[HSE06 at r2SCAN's lattice] Si-I, Sb_Si-O_i complex, charge +1, C1 but nearly Cs symmetry, local vibrational mode: the 2nd highest of 2, mostly of atoms other than the defect's O: harmonic wavenumber (64-site cell, one k-point) = 639 cm-1
[GGA-PBEsol] (-111) facet of monoclinic HfO2 hydroxylated to 2.3 terminal and 2.3 bridging OH sites per nm², band of the torsion of OH bonded to Hf (mixed with the bend of OH bonded to Hf; 2 modes per cell) at the reacting site after the step Mo(CO)6 → Mo(CO)5* + CO, in-plane cell area of 1.3 nm² (remark: such values missed their lab check in r2SCAN+rVV10; the product may have lower forms; less sure, as it couples to atoms that were held): harmonic wavenumber (intensity-weighted mean) = 558 cm-1
[rev-vdW-DF2] α-cristobalite SiO2(101) at a coverage of 4.9 NH2 nm⁻², band of the antisymmetric N-H stretch of weakly hydrogen-bonded NH2 bonded to Si (3 modes per cell) at the reacting site before the step N-H* + Hf(NEtMe)4 → N-Hf(NEtMe)3* + HNEtMe, in-plane cell area of 1.6 nm² (remark: such values missed their lab check in r2SCAN+rVV10; one of several forms of this termination): harmonic wavenumber (intensity-weighted mean) = 3491 cm-1
[r2SCAN+rVV10] (0001)-oriented β-Si3N4 with 6.0 OH and 6.0 NH surface species per nm², band of the N-H stretch of hydrogen-bonded NH bonded to two Si (9 modes per cell), in-plane cell area of 1.5 nm² (remark: such values missed their lab check in r2SCAN+rVV10): harmonic wavenumber (intensity-weighted mean) = 3405 cm-1, harmonic wavenumber with D in place of H = 2487 cm-1
[r2SCAN+rVV10] hydroxylated α-Al2O3(0001), with 15.3 bridging OH per nm², gain peak (mostly the O-H stretch of OH bonded to two Al) in the infrared difference spectrum (after less before, reacting groups only, field normal to the surface, 20 cm-1 line width) of the step O-H* + HfI4 → O-HfI3* + HI, 1.4 nm² cell (remark: such values missed their lab check in r2SCAN+rVV10; the product may have lower forms): harmonic wavenumber = 3752 cm-1
[GGA-PBEsol] bare Ru(0001), band of the rock of CH3 bonded to three Ru (mixed with the antisymmetric C-H stretch of CH3 bonded to three Ru; the higher in wavenumber of 2 such; one mode per cell) at the reacting site before the step Me* + H* → CH4 (earlier: CH4 dissociates at a bond to H), 1.0 nm² cell (remark: such values missed their lab check in r2SCAN+rVV10): harmonic wavenumber = 545 cm-1